Simulation summary

Calculations on the gas-phase ligand exchange Pt(MeCp)(CH3)3 + AlH3 → PtH(MeCp)(CH3)2 + AlH2(CH3) with transition-state theory with Eckart tunneling on PBE0-D3(BJ)//ωB97X-D3(BJ) (remark: not checked against measurements) yield a log10 of the rate constant in cm³ molecule⁻¹ s⁻¹ (100 °C, high-pressure limit) of -18.5, a log10 of the rate constant in cm³ molecule⁻¹ s⁻¹ (200 °C, high-pressure limit) of -17.7, a log10 of the rate constant in cm³ molecule⁻¹ s⁻¹ (300 °C, high-pressure limit) of -17.1 and a log10 of the rate constant in cm³ molecule⁻¹ s⁻¹ (400 °C, high-pressure limit) of -16.6.

With transition-state theory with Eckart tunneling on PBE0-D3(BJ)//ωB97X-D3(BJ), we obtain for the gas-phase protolysis Pt(MeCp)(CH3)3 + HCl → Pt(CH3)3Cl + MeCpH (MeCpH: 1-methylcyclopentadiene) (remark: the same calculation in ωB97M-V missed its lab check on rates; a lower saddle may exist) a log10 of the rate constant in cm³ molecule⁻¹ s⁻¹ (100 °C, high-pressure limit) of -22.2, a log10 of the rate constant in cm³ molecule⁻¹ s⁻¹ (200 °C, high-pressure limit) of -20.3, a log10 of the rate constant in cm³ molecule⁻¹ s⁻¹ (300 °C, high-pressure limit) of -19.1 and a log10 of the rate constant in cm³ molecule⁻¹ s⁻¹ (400 °C, high-pressure limit) of -18.2.

With transition-state theory with Eckart tunneling on ωB97M-V//ωB97X-D3(BJ), we obtain for the gas-phase abstraction Co(tmeda)Cl2 + CH3 → Co(CH3N(CH3)CH2CHN(CH3)CH3)Cl2 + CH4 (tmeda: tetramethylethylenediamine) (remark: not checked against measurements; spin-contaminated) a log10 of the rate constant in cm³ molecule⁻¹ s⁻¹ (100 °C, high-pressure limit) of -18.4, a log10 of the rate constant in cm³ molecule⁻¹ s⁻¹ (200 °C, high-pressure limit) of -17.5, a log10 of the rate constant in cm³ molecule⁻¹ s⁻¹ (300 °C, high-pressure limit) of -16.8 and a log10 of the rate constant in cm³ molecule⁻¹ s⁻¹ (400 °C, high-pressure limit) of -16.3.

With transition-state theory with Eckart tunneling on PBE0-D3(BJ)//ωB97X-D3(BJ), we obtain for the vapor-phase ligand metathesis of RhF6 with Al(CH3)3 giving Rh(CH3)F5 and Al(CH3)2F (remark: not checked against measurements; in ωB97M-V at 300 °C it's limited by collisions, so only an upper bound; one step's saddle wasn't found in DFT; overstated, as the saddle lies below the reactants; the pair may be trapped as a complex) a log10 of the rate constant in cm³ molecule⁻¹ s⁻¹ (100 °C, high-pressure limit) of -9.5, a log10 of the rate constant in cm³ molecule⁻¹ s⁻¹ (200 °C, high-pressure limit) of -9.5, a log10 of the rate constant in cm³ molecule⁻¹ s⁻¹ (300 °C, high-pressure limit) of -9.4 and a log10 of the rate constant in cm³ molecule⁻¹ s⁻¹ (400 °C, high-pressure limit) of -9.4.

With transition-state theory with Eckart tunneling on ωB97M-V//ωB97X-D3(BJ), we obtain for the gas-phase protolysis Ru(EtCp)(dmpd) + HCOOH → Ru(EtCp)(HCOO) + Hdmpd (Hdmpd: 2,4-dimethyl-1,3-pentadiene, dmpd: 2,4-dimethylpentadienyl) (remark: this method missed its lab check on rates; part of the path wasn't followed, so the barrier may be higher) a log10 of the rate constant in cm³ molecule⁻¹ s⁻¹ (100 °C, high-pressure limit) of -24.9, a log10 of the rate constant in cm³ molecule⁻¹ s⁻¹ (200 °C, high-pressure limit) of -22.8, a log10 of the rate constant in cm³ molecule⁻¹ s⁻¹ (300 °C, high-pressure limit) of -21.4 and a log10 of the rate constant in cm³ molecule⁻¹ s⁻¹ (400 °C, high-pressure limit) of -20.4.

With transition-state theory with Eckart tunneling on PW6B95-D3(BJ)//ωB97X-D3(BJ), we obtain for the gas-phase reaction Si(CH3)3(NHSi(CH3)3) + HOSiH2OSiH2OH → Si(CH3)3(OSiH2OSiH2OH) + Si(CH3)3(NH2) (second reactant: a molecular model of a pair of neighbouring silanols; surface modeled: silica) (remark: not checked against measurements; a proton relay through the neighboring OH wasn't searched, and can be far lower) a log10 of the rate constant in cm³ molecule⁻¹ s⁻¹ (100 °C, high-pressure limit) of -25.5, a log10 of the rate constant in cm³ molecule⁻¹ s⁻¹ (200 °C, high-pressure limit) of -24.0, a log10 of the rate constant in cm³ molecule⁻¹ s⁻¹ (300 °C, high-pressure limit) of -23.0 and a log10 of the rate constant in cm³ molecule⁻¹ s⁻¹ (400 °C, high-pressure limit) of -22.2.

Calculations on the gas-phase silylation SiH3N(CH3)2 + Si2H6 → CH3N(CH3)SiH2SiH3 + SiH4 with transition-state theory with Eckart tunneling on ωB97M-V//ωB97X-D3(BJ) (remark: not checked against measurements) yield a log10 of the rate constant in cm³ molecule⁻¹ s⁻¹ (100 °C, high-pressure limit) of -47.1, a log10 of the rate constant in cm³ molecule⁻¹ s⁻¹ (200 °C, high-pressure limit) of -40.4, a log10 of the rate constant in cm³ molecule⁻¹ s⁻¹ (300 °C, high-pressure limit) of -36.0 and a log10 of the rate constant in cm³ molecule⁻¹ s⁻¹ (400 °C, high-pressure limit) of -32.8.

With transition-state theory with Eckart tunneling on CCSD(T)//ωB97X-D3(BJ), we obtain for the vapor-phase ligand metathesis of VOCl3 with Si2H6 giving VH(O)Cl2 and SiH3SiH2Cl (remark: not checked against measurements; its basis overbinds saddles with such heavy atoms, so the barrier is probably too low) a log10 of the rate constant in cm³ molecule⁻¹ s⁻¹ (100 °C, high-pressure limit) of -28.4, a log10 of the rate constant in cm³ molecule⁻¹ s⁻¹ (200 °C, high-pressure limit) of -25.4, a log10 of the rate constant in cm³ molecule⁻¹ s⁻¹ (300 °C, high-pressure limit) of -23.5 and a log10 of the rate constant in cm³ molecule⁻¹ s⁻¹ (400 °C, high-pressure limit) of -22.1.

Calculations on the gas-phase reaction HfCp2Cl2 + HOSiH2OSiH2OH → Hf(OSiH2OSiH2OH)Cp2Cl + HCl (path: proton relay through the neighboring OH; second reactant: a molecular model of a pair of neighbouring silanols; surface modeled: silica) with transition-state theory with Eckart tunneling on PBE0-D3(BJ)//ωB97X-D3(BJ) (remark: not checked against measurements; the direct proton transfer may be lower) yield a log10 of the rate constant in cm³ molecule⁻¹ s⁻¹ (100 °C, high-pressure limit) of -18.7, a log10 of the rate constant in cm³ molecule⁻¹ s⁻¹ (200 °C, high-pressure limit) of -18.5, a log10 of the rate constant in cm³ molecule⁻¹ s⁻¹ (300 °C, high-pressure limit) of -18.4 and a log10 of the rate constant in cm³ molecule⁻¹ s⁻¹ (400 °C, high-pressure limit) of -18.2.

Calculations on the gas-phase protolysis TaF5 + HCOOH → Ta(HCOO)F4 + HF with transition-state theory with Eckart tunneling on r2SCAN-D4//ωB97X-D3(BJ) (remark: the same calculation in ωB97M-V missed its lab check on rates; overstated, as the saddle lies below the reactants) yield a log10 of the rate constant in cm³ molecule⁻¹ s⁻¹ (100 °C, high-pressure limit) of -13.5, a log10 of the rate constant in cm³ molecule⁻¹ s⁻¹ (200 °C, high-pressure limit) of -13.7, a log10 of the rate constant in cm³ molecule⁻¹ s⁻¹ (300 °C, high-pressure limit) of -13.8 and a log10 of the rate constant in cm³ molecule⁻¹ s⁻¹ (400 °C, high-pressure limit) of -13.9.

With transition-state theory with Eckart tunneling on PW6B95-D3(BJ)//ωB97X-D3(BJ), we obtain for the vapor-phase ligand metathesis of WCl6 with AlI3 giving WCl5I and AlClI2 (remark: not checked against measurements) a log10 of the rate constant in cm³ molecule⁻¹ s⁻¹ (100 °C, high-pressure limit) of -15.9, a log10 of the rate constant in cm³ molecule⁻¹ s⁻¹ (200 °C, high-pressure limit) of -15.8, a log10 of the rate constant in cm³ molecule⁻¹ s⁻¹ (300 °C, high-pressure limit) of -15.7 and a log10 of the rate constant in cm³ molecule⁻¹ s⁻¹ (400 °C, high-pressure limit) of -15.6.

With transition-state theory with Eckart tunneling on ωB97M-V//ωB97X-D3(BJ), we obtain for the homogeneous gas reaction SiCl4 + SiH3 → SiCl3 + SiH3Cl (abstraction route) a log10 of the rate constant in cm³ molecule⁻¹ s⁻¹ (100 °C, high-pressure limit) of -22.1, a log10 of the rate constant in cm³ molecule⁻¹ s⁻¹ (200 °C, high-pressure limit) of -20.0, a log10 of the rate constant in cm³ molecule⁻¹ s⁻¹ (300 °C, high-pressure limit) of -18.6 and a log10 of the rate constant in cm³ molecule⁻¹ s⁻¹ (400 °C, high-pressure limit) of -17.6.

Calculations on the gas-phase protolysis Ru(C2H5)Cp(CO)2 + HCOOH → Ru(HCOO)Cp(CO)2 + C2H6 with transition-state theory with Eckart tunneling on PBE0-D3(BJ)//ωB97X-D3(BJ) (remark: the same calculation in ωB97M-V missed its lab check on rates; one step's saddle wasn't found in DFT) yield a log10 of the rate constant in cm³ molecule⁻¹ s⁻¹ (100 °C, high-pressure limit) of -29.1, a log10 of the rate constant in cm³ molecule⁻¹ s⁻¹ (200 °C, high-pressure limit) of -26.1, a log10 of the rate constant in cm³ molecule⁻¹ s⁻¹ (300 °C, high-pressure limit) of -24.1 and a log10 of the rate constant in cm³ molecule⁻¹ s⁻¹ (400 °C, high-pressure limit) of -22.7.

Calculations on the vapor-phase ligand metathesis of RhCl(CO)2 with SiH2Cl2 giving RhH(CO)2 and SiHCl3 with transition-state theory with Eckart tunneling on PW6B95-D3(BJ)//ωB97X-D3(BJ) (remark: not checked against measurements; overstated, as the saddle lies below the reactants) yield a log10 of the rate constant in cm³ molecule⁻¹ s⁻¹ (100 °C, high-pressure limit) of -9.6, a log10 of the rate constant in cm³ molecule⁻¹ s⁻¹ (200 °C, high-pressure limit) of -10.1, a log10 of the rate constant in cm³ molecule⁻¹ s⁻¹ (300 °C, high-pressure limit) of -10.8 and a log10 of the rate constant in cm³ molecule⁻¹ s⁻¹ (400 °C, high-pressure limit) of -11.4.

Calculations on the gas-phase reaction CH3C(O)OH + Si(OH)(OSiH3)3 → H2O + Si(OSiH3)3(OC(O)(CH3)) (second reactant: a molecular model of a lone silanol; surface modeled: silica) with transition-state theory with Eckart tunneling on PW6B95-D3(BJ)//ωB97X-D3(BJ) (remark: not checked against measurements) yield a log10 of the rate constant in cm³ molecule⁻¹ s⁻¹ (100 °C, high-pressure limit) of -21.9, a log10 of the rate constant in cm³ molecule⁻¹ s⁻¹ (200 °C, high-pressure limit) of -21.0, a log10 of the rate constant in cm³ molecule⁻¹ s⁻¹ (300 °C, high-pressure limit) of -20.3 and a log10 of the rate constant in cm³ molecule⁻¹ s⁻¹ (400 °C, high-pressure limit) of -19.8.

Calculations on the gas-phase reaction SiCl(CH3)3 + Si(NH2)(OSiH3)3 → Si(CH3)3(NH2) + SiCl(OSiH3)3 (second reactant: a molecular model of an amino group on oxide; surface modeled: silicon oxynitride) with transition-state theory with Eckart tunneling on r2SCAN-D4//ωB97X-D3(BJ) (remark: not checked against measurements) yield a log10 of the rate constant in cm³ molecule⁻¹ s⁻¹ (100 °C, high-pressure limit) of -29.5, a log10 of the rate constant in cm³ molecule⁻¹ s⁻¹ (200 °C, high-pressure limit) of -27.0, a log10 of the rate constant in cm³ molecule⁻¹ s⁻¹ (300 °C, high-pressure limit) of -25.3 and a log10 of the rate constant in cm³ molecule⁻¹ s⁻¹ (400 °C, high-pressure limit) of -24.2.

Calculations on gas-phase protolytic ligand exchange between Rh(CH2CHCH2)3 and (CH3)3CNH2 forming Rh((CH3)3CNH)(CH2CHCH2)2 and CH3CHCH2 with transition-state theory with Eckart tunneling on ωB97M-V//ωB97X-D3(BJ) (remark: this method missed its lab check on rates) yield a log10 of the rate constant in cm³ molecule⁻¹ s⁻¹ (100 °C, high-pressure limit) of -29.0, a log10 of the rate constant in cm³ molecule⁻¹ s⁻¹ (200 °C, high-pressure limit) of -26.4, a log10 of the rate constant in cm³ molecule⁻¹ s⁻¹ (300 °C, high-pressure limit) of -24.6 and a log10 of the rate constant in cm³ molecule⁻¹ s⁻¹ (400 °C, high-pressure limit) of -23.4.

Calculations on the gas-phase oxidative addition Ru(C2H5)Cp(CO) + HI → RuH(C2H5)CpI(CO) with transition-state theory with Eckart tunneling on ωB97M-V//ωB97X-D3(BJ) (remark: this method missed its lab check on rates; may be far slower at low pressure) yield a log10 of the rate constant in cm³ molecule⁻¹ s⁻¹ (100 °C, high-pressure limit) of -15.9, a log10 of the rate constant in cm³ molecule⁻¹ s⁻¹ (200 °C, high-pressure limit) of -15.3, a log10 of the rate constant in cm³ molecule⁻¹ s⁻¹ (300 °C, high-pressure limit) of -14.8 and a log10 of the rate constant in cm³ molecule⁻¹ s⁻¹ (400 °C, high-pressure limit) of -14.5.

With transition-state theory with Eckart tunneling on PW6B95-D3(BJ)//ωB97X-D3(BJ), we obtain for the gas-phase protolysis WO2Cl2 + HCOOH → WO2(HCOO)Cl + HCl (remark: the same calculation in ωB97M-V missed its lab check on rates; a lower saddle may exist) a log10 of the rate constant in cm³ molecule⁻¹ s⁻¹ (100 °C, high-pressure limit) of -19.0, a log10 of the rate constant in cm³ molecule⁻¹ s⁻¹ (200 °C, high-pressure limit) of -18.0, a log10 of the rate constant in cm³ molecule⁻¹ s⁻¹ (300 °C, high-pressure limit) of -17.3 and a log10 of the rate constant in cm³ molecule⁻¹ s⁻¹ (400 °C, high-pressure limit) of -16.8.

Calculations on the gas-phase reaction HfCpCl3 + Si(NH2)4 → Hf(NHSi(NH2)3)Cl3 + CpH (second reactant: a molecular model of an amino group; surface modeled: silicon nitride) with transition-state theory with Eckart tunneling on PBE0-D3(BJ)//ωB97X-D3(BJ) (remark: not checked against measurements; the pair has a much lower bound form, so the molecule may stay on the site instead; another of the model's groups binds in the highest saddle, which may lie too low) yield a log10 of the rate constant in cm³ molecule⁻¹ s⁻¹ (100 °C, high-pressure limit) of -22.2, a log10 of the rate constant in cm³ molecule⁻¹ s⁻¹ (200 °C, high-pressure limit) of -21.0, a log10 of the rate constant in cm³ molecule⁻¹ s⁻¹ (300 °C, high-pressure limit) of -20.2 and a log10 of the rate constant in cm³ molecule⁻¹ s⁻¹ (400 °C, high-pressure limit) of -19.6.

Calculations on the gas-phase abstraction Cu(acac)2 + CH3 → Cu(CH3C(O)CHC(CH2)O)(acac) + CH4 (acac: acetylacetonate) with transition-state theory with Eckart tunneling on r2SCAN-D4//ωB97X-D3(BJ) (remark: not checked against measurements) yield a log10 of the rate constant in cm³ molecule⁻¹ s⁻¹ (100 °C, high-pressure limit) of -15.1, a log10 of the rate constant in cm³ molecule⁻¹ s⁻¹ (200 °C, high-pressure limit) of -14.7, a log10 of the rate constant in cm³ molecule⁻¹ s⁻¹ (300 °C, high-pressure limit) of -14.3 and a log10 of the rate constant in cm³ molecule⁻¹ s⁻¹ (400 °C, high-pressure limit) of -14.0.

With transition-state theory with Eckart tunneling on PBE0-D3(BJ)//ωB97X-D3(BJ), we obtain for the gas-phase conversion of Al(C2H5)3 to Al(C2H5)2(SiH3) via silylation by SiH4 with release of C2H6 (remark: not checked against measurements) a log10 of the rate constant in cm³ molecule⁻¹ s⁻¹ (100 °C, high-pressure limit) of -25.6, a log10 of the rate constant in cm³ molecule⁻¹ s⁻¹ (200 °C, high-pressure limit) of -23.0, a log10 of the rate constant in cm³ molecule⁻¹ s⁻¹ (300 °C, high-pressure limit) of -21.2 and a log10 of the rate constant in cm³ molecule⁻¹ s⁻¹ (400 °C, high-pressure limit) of -19.9.

With transition-state theory with Eckart tunneling on r2SCAN-D4//ωB97X-D3(BJ), we obtain for the gas-phase reaction WCl5 + Si(OH)(OSiH3)3 → W(OSi(OSiH3)3)Cl4 + HCl (second reactant: a molecular model of a lone silanol; surface modeled: silica) (remark: not checked against measurements; overstated, as the saddle lies below the reactants; strong spin-orbit coupling is left out) a log10 of the rate constant in cm³ molecule⁻¹ s⁻¹ (100 °C, high-pressure limit) of -14.8, a log10 of the rate constant in cm³ molecule⁻¹ s⁻¹ (200 °C, high-pressure limit) of -15.2, a log10 of the rate constant in cm³ molecule⁻¹ s⁻¹ (300 °C, high-pressure limit) of -15.5 and a log10 of the rate constant in cm³ molecule⁻¹ s⁻¹ (400 °C, high-pressure limit) of -15.6.

Calculations on the homogeneous gas-phase protolytic reaction between TaBr5 and CH3OH producing Ta(CH3O)Br4 and HBr with transition-state theory with Eckart tunneling on PW6B95-D3(BJ)//ωB97X-D3(BJ) (remark: the same calculation in ωB97M-V missed its lab check on rates; overstated, as the saddle lies below the reactants) yield a log10 of the rate constant in cm³ molecule⁻¹ s⁻¹ (100 °C, high-pressure limit) of -13.8, a log10 of the rate constant in cm³ molecule⁻¹ s⁻¹ (200 °C, high-pressure limit) of -13.9, a log10 of the rate constant in cm³ molecule⁻¹ s⁻¹ (300 °C, high-pressure limit) of -13.8 and a log10 of the rate constant in cm³ molecule⁻¹ s⁻¹ (400 °C, high-pressure limit) of -13.8.

Calculations on the gas-phase conversion of Al(CH3)2Cl to Al(SiH3)(CH3)Cl via silylation by SiH4 with release of CH4 with transition-state theory with Eckart tunneling on ωB97M-V//ωB97X-D3(BJ) (remark: not checked against measurements) yield a log10 of the rate constant in cm³ molecule⁻¹ s⁻¹ (100 °C, high-pressure limit) of -33.9, a log10 of the rate constant in cm³ molecule⁻¹ s⁻¹ (200 °C, high-pressure limit) of -29.6, a log10 of the rate constant in cm³ molecule⁻¹ s⁻¹ (300 °C, high-pressure limit) of -26.6 and a log10 of the rate constant in cm³ molecule⁻¹ s⁻¹ (400 °C, high-pressure limit) of -24.5.

With transition-state theory with Eckart tunneling on ωB97M-V//ωB97X-D3(BJ), we obtain for the gas-phase reaction WCl5 + cyclo[NHSiH2NHSiH2] → W(NHSiH2NHSiH2Cl)Cl4 (second reactant: a molecular model of a silazane ring of two Si; surface modeled: silicon nitride) (remark: not checked against measurements; a structure keeps a stray imaginary mode; overstated, as the saddle lies below the reactants; strong spin-orbit coupling is left out) a log10 of the rate constant in cm³ molecule⁻¹ s⁻¹ (100 °C, high-pressure limit) of -9.6, a log10 of the rate constant in cm³ molecule⁻¹ s⁻¹ (200 °C, high-pressure limit) of -9.6, a log10 of the rate constant in cm³ molecule⁻¹ s⁻¹ (300 °C, high-pressure limit) of -10.2 and a log10 of the rate constant in cm³ molecule⁻¹ s⁻¹ (400 °C, high-pressure limit) of -10.8.

Calculations on the gas-phase reaction Zr(N(CH3)2)4 + cyclo[NHSiH2NHSiH2] → Zr(cyclo[NSiH2NHSiH2])(N(CH3)2)3 + HN(CH3)2 (second reactant: a molecular model of a silazane ring of two Si; surface modeled: silicon nitride) with transition-state theory with Eckart tunneling on ωB97M-V//ωB97X-D3(BJ) (remark: not checked against measurements; a structure keeps a stray imaginary mode; overstated, as the saddle lies below the reactants) yield a log10 of the rate constant in cm³ molecule⁻¹ s⁻¹ (100 °C, high-pressure limit) of -15.5, a log10 of the rate constant in cm³ molecule⁻¹ s⁻¹ (200 °C, high-pressure limit) of -15.5, a log10 of the rate constant in cm³ molecule⁻¹ s⁻¹ (300 °C, high-pressure limit) of -15.5 and a log10 of the rate constant in cm³ molecule⁻¹ s⁻¹ (400 °C, high-pressure limit) of -15.5.

Calculations on the gas-phase reaction between MoO2Br2 and HCHO yielding the addition product Mo(HCOO)(OH)Br2 with transition-state theory with Eckart tunneling on PW6B95-D3(BJ)//ωB97X-D3(BJ) (remark: not checked against measurements; needs a change of spin, so may be far slower; may be far slower at low pressure) yield a log10 of the rate constant in cm³ molecule⁻¹ s⁻¹ (100 °C, singlet path, high-pressure limit) of -41.4, a log10 of the rate constant in cm³ molecule⁻¹ s⁻¹ (200 °C, singlet path, high-pressure limit) of -36.3, a log10 of the rate constant in cm³ molecule⁻¹ s⁻¹ (300 °C, singlet path, high-pressure limit) of -32.8 and a log10 of the rate constant in cm³ molecule⁻¹ s⁻¹ (400 °C, singlet path, high-pressure limit) of -30.2.

Calculations on the gas-phase silylation MoOCl3 + SiH4 → MoO(SiH3)Cl2 + HCl with transition-state theory with Eckart tunneling on r2SCAN-D4//ωB97X-D3(BJ) (remark: not checked against measurements) yield a log10 of the rate constant in cm³ molecule⁻¹ s⁻¹ (100 °C, high-pressure limit) of -27.6, a log10 of the rate constant in cm³ molecule⁻¹ s⁻¹ (200 °C, high-pressure limit) of -24.5, a log10 of the rate constant in cm³ molecule⁻¹ s⁻¹ (300 °C, high-pressure limit) of -22.5 and a log10 of the rate constant in cm³ molecule⁻¹ s⁻¹ (400 °C, high-pressure limit) of -21.0.

With transition-state theory with Eckart tunneling on r2SCAN-D4//ωB97X-D3(BJ), we obtain for the vapor-phase ligand metathesis of AlH(CH3)2 with SiH2Cl2 giving AlH2(CH3) and SiHCl2CH3 (remark: not checked against measurements) a log10 of the rate constant in cm³ molecule⁻¹ s⁻¹ (100 °C, high-pressure limit) of -23.5, a log10 of the rate constant in cm³ molecule⁻¹ s⁻¹ (200 °C, high-pressure limit) of -21.8, a log10 of the rate constant in cm³ molecule⁻¹ s⁻¹ (300 °C, high-pressure limit) of -20.7 and a log10 of the rate constant in cm³ molecule⁻¹ s⁻¹ (400 °C, high-pressure limit) of -19.8.

With transition-state theory with Eckart tunneling on PBE0-D3(BJ)//ωB97X-D3(BJ), we obtain for the gas-phase ligand-exchange reaction TiCl4 + SiH3N(CH3)2 → Ti(N(CH3)2)Cl3 + SiH3Cl (remark: not checked against measurements) a log10 of the rate constant in cm³ molecule⁻¹ s⁻¹ (100 °C, high-pressure limit) of -20.3, a log10 of the rate constant in cm³ molecule⁻¹ s⁻¹ (200 °C, high-pressure limit) of -19.3, a log10 of the rate constant in cm³ molecule⁻¹ s⁻¹ (300 °C, high-pressure limit) of -18.6 and a log10 of the rate constant in cm³ molecule⁻¹ s⁻¹ (400 °C, high-pressure limit) of -18.1.

With transition-state theory with Eckart tunneling on PW6B95-D3(BJ)//ωB97X-D3(BJ), we obtain for the gas-phase reaction Ru(C2H5)Cp(CO)2 + SiCl(OSiH3)3 → RuCpCl(CO)2 + Si(OSiH3)3(CH2CH3) (second reactant: a molecular model of a chloride; surface modeled: silica) (remark: not checked against measurements) a log10 of the rate constant in cm³ molecule⁻¹ s⁻¹ (100 °C, high-pressure limit) of -40.5, a log10 of the rate constant in cm³ molecule⁻¹ s⁻¹ (200 °C, high-pressure limit) of -35.7, a log10 of the rate constant in cm³ molecule⁻¹ s⁻¹ (300 °C, high-pressure limit) of -32.5 and a log10 of the rate constant in cm³ molecule⁻¹ s⁻¹ (400 °C, high-pressure limit) of -30.3.